Computed values

[PBEsol ΔSCF on r2SCAN+rVV10 geometries] (101) surface of α-cristobalite SiO2 with a single-silanol density of 4.9 nm⁻², C atom (in C9H27N3Sn; bonded to 3 H and N; one of 6 alike) of reacted Sn(iPr)(NMe2)3 (turned into C9H27N3Sn (with H2 from the slab, on O)), coverage 0.61 per nm² (remark: its lab check passed, but had no case like this; other products may be lower): C 1s XPS binding energy referred to the vacuum level of the surface before adsorption and calibrated to a single measured peak = 291.73 eV